tin [I41/amd], β-Sn-type lattice, uniaxial tension in the [100] direction, transverse and shear stresses relaxed by DFT (r2SCAN) → frequency of the softest non-translational phonon mode in a small supercell under 4.4% tensile strain (negative values denote imaginary modes) 0.94 THz
TiAl [P4/mmm], L10 structure, in uniaxial strain normal to (001), lateral lattice held by DFT (r2SCAN) (remark: run without spin, though a magnetic state lies lower at the highest stress) → frequency of the softest non-translational phonon mode in a small supercell under 3% tensile strain (negative values denote imaginary modes) 2.42 THz
TiSi2 [Cmcm], C49 structure, axes a < c < b, in shear on (010) along [001], other stresses relaxed by DFT (r2SCAN) → lowest phonon frequency at 17.5% shear strain (small-supercell wavevectors, translational modes excluded, negative if imaginary) 0.85 THz
Pt2Si [I4/mmm], in shear on (011) along [100], other stresses relaxed by DFT (r2SCAN) → lowest phonon frequency at 8.3% shear strain (small-supercell wavevectors, translational modes excluded, negative if imaginary) 1.82 THz
titanium dioxide [I41/amd], anatase, [010] shear on (001) under otherwise stress-free conditions by DFT (r2SCAN) → lowest phonon frequency at 14% shear strain (small-supercell wavevectors, translational modes excluded, negative if imaginary) 3.10 THz, lowest phonon frequency at 17.5% shear strain (small-supercell wavevectors, translational modes excluded, negative if imaginary) 3.16 THz
silicon carbide [P63mc], 6H, relaxed (pure) shear in the (0001)[2-1-10] system by DFT (r2SCAN) → lowest Γ-point optical mode frequency at a shear strain of 28% (imaginary frequencies given as negative) 2.44 THz
aluminum nitride [P63mc], wurtzite, uniaxial compression along [2-1-10], all other stress components relaxed by DFT (r2SCAN) (remark: past the first instability in r2SCAN) → lowest vibrational frequency of a small supercell strained 14% in compression (rigid translations removed, imaginary shown as negative) 3.93 THz
nickel germanide [Pnma], MnP-type, b < a < c, (010)[001] shear, all other stress components relaxed by DFT (r2SCAN) → lowest phonon frequency at 8.8% shear strain (small-supercell wavevectors, translational modes excluded, negative if imaginary) 2.84 THz